Calculated properties

Formula  Space group  Functional  Onset of strong absorption (10 per μm) [eV]  Reflectance at 589 nm [%]  Refractive index at 589 nm  Extinction coefficient at 589 nm  Refractive index at 193 nm  Extinction coefficient at 193 nm
K2HfBr5I  I4mm, tetragonal  DFT-HSE06  4.003  10.77  1.977  0.000  2.159  0.396